| formula | space group | system | method | remark | result |
|---|---|---|---|---|---|
| FeCo5Ga2 | I4/mmm | neutral Fe vacancy, 32-atom cell | r2SCAN | - | density of states within about 0.4 eV of the Fermi level 0.624 states/eV per atom; spin polarisation near the Fermi level -46.87 %; net spin moment of the cell 38.11 μB; largest spin moment on one atom 3.046 μB |
| W2TiMoS8 (tungsten titanium molybdenum sulfide) | Pmm2, orthorhombic | oxygen-on-sulfur substitution (next to 2 Mo and 1 W), 1 in 32 | r2SCAN | - | density of states within about 0.4 eV of the Fermi level 0.248 states/eV per atom |
| YPdAs (yttrium palladium arsenide) | Pnma, orthorhombic | (100) facet, 10.4 Å film | HSE06 | doubtful: it includes the strain energy of another functional's geometry | surface energy 1.4 J/m2 |
| Pb5CdS6 (lead cadmium sulfide) | C2/m, monoclinic | - | HSE06 | - | theoretical smallest direct gap 1.416 eV |
| Fe2Pd8Ag intermetallic | - | film, in (100) orientation,, about 13 Å thick (on the ordered crystal's own axes) | OFR2 | - | magnetic moment 0.8 μB/atom |
| ZrCd3 intermetallic | Pm-3m, cubic | (111) facet, 10.0 Å film | r2SCAN | - | work function 4.0 eV |
| Zr2Ti2CrN5 (zirconium titanium chromium nitride) | I4/mmm, tetragonal | (110) facet, 6.6 Å film | HSE06 | - | density of states within about 0.2 eV of the Fermi level 0.194 states/eV per atom; spin polarisation near the Fermi level -6.77 %; largest spin moment on one atom 3.264 μB |
| L12 TiPt3 | Pm-3m, cubic | yttrium-on-platinum substitution, 1 in 24 | PET-MAD-S 1.6 (machine-learned potential) | - | substitution energy 0.7 eV |
| Nb3MoRu2 intermetallic | P4/mmm, tetragonal | neutral ruthenium monovacancy, 24-atom cell | r2SCAN | - | mean outward shift of the defect site's first shell of neighbours -0.030 Å; largest shift of a host atom 0.068 Å |
| K2Pb2Ge2O7(10-10) surface | P-3, trigonal | 15.0 Å film | HSE06 | - | electron affinity 1.8 eV |
| Ti3AuC | Pm-3m | Hf substituting for Ti, 1 in 21 | r²SCAN+SOC | doubtful: it includes the strain energy of another functional's geometry | substitution energy 0.2 eV |
| PtAg3Zn4 intermetallic | P4/mmm, tetragonal | (110) facet, 4.1 Å film | PBEsol | - | surface energy 1.2 J/m2 |